Simulation summary

baddeleyite-type HfO2, C_O–N_O center, charge +2, spin 1/2, on the O site with 3 Hf at a mean 2.08 Å and the O site with 3 Hf at a mean 2.08 Å, about C1 symmetry, nucleus: Hf with 6 O at 2.03 to 2.25 Å and 1 C at 2.38 Å, 2.38 Å from the atom with the most spin; r2SCAN on HSE06 geometries (remark: hardly checked against measurements for such a metal; the orbital term is left out, and may be large; the isotropic part lacks core polarization); isotropic ¹⁷⁷Hf hyperfine coupling a 39.5 MHz; axial ¹⁷⁷Hf hyperfine coupling b (A∥ = a + 2b) 4.52 MHz